Simulation summary

Formula; Symmetry; Theory; Result; measured
wurtzite MgO; -; Boltzmann equation in the hybrid HSE06; "proportion of lattice thermal conductivity due to interband phonon tunnelling at room temperature (Boltzmann transport, HSE06) 0.09 %; ratio of maximum to minimum directional lattice thermal conductivity at room temperature from the Boltzmann transport equation with HSE06 1.22; smallest eigenvalue of κ_lat (HSE06, phonon BTE, T = 300 K) 101.22 W m-1 K-1; mean relative phonon linewidth at room temperature (BTE, HSE06) 0.43 %; average lattice thermal conductivity at room temperature (HSE06) 108.6 W m-1 K-1"; MgO (Fm-3m): thermal conductivity = 40 W/(m K) (ceramic, 293 K, dense)
monoclinic InNbO4; P2/c, no. 13; Boltzmann equation in the hybrid HSE06; "proportion of lattice thermal conductivity due to interband phonon tunnelling at room temperature (Boltzmann transport, HSE06) 4.33 %; ratio of maximum to minimum directional lattice thermal conductivity at room temperature from the Boltzmann transport equation with HSE06 1.84; smallest eigenvalue of κ_lat (HSE06, phonon BTE, T = 300 K) 6.38 W m-1 K-1; mean relative phonon linewidth at room temperature (BTE, HSE06) 1.80 %; direction-averaged lattice thermal conductivity κ_lat at room temperature from the HSE06 phonon BTE 9.18 W m-1 K-1; orientation-averaged phonon thermal conductivity at room temperature for a crystallite size of 20 nm, calculated with the HSE06 hybrid functional 4.03 W m-1 K-1"; -
orthorhombic BaN2Si; Cmce, no. 64; Boltzmann equation in the hybrid HSE06; "proportion of lattice thermal conductivity due to interband phonon tunnelling at room temperature (Boltzmann transport, HSE06) 3.71 %; ratio of maximum to minimum directional lattice thermal conductivity at room temperature from the Boltzmann transport equation with HSE06 2.79; smallest eigenvalue of κ_lat (HSE06, phonon BTE, T = 300 K) 3.14 W m-1 K-1; HSE06 average phonon linewidth-to-frequency ratio at room temperature 1.4 %; average lattice thermal conductivity at room temperature (HSE06) 6.76 W m-1 K-1"; -
tetragonal HoRbTe4; P4/nbm, no. 125; Boltzmann equation in the hybrid HSE06; "proportion of lattice thermal conductivity due to interband phonon tunnelling at room temperature (Boltzmann transport, HSE06) 9.11 %; ratio of maximum to minimum directional lattice thermal conductivity at room temperature from the Boltzmann transport equation with HSE06 3.62; smallest eigenvalue of κ_lat (HSE06, phonon BTE, T = 300 K) 0.41 W m-1 K-1; mean relative phonon linewidth at room temperature (BTE, HSE06) 2.50 %; average lattice thermal conductivity at room temperature (HSE06) 1.1 W m-1 K-1"; -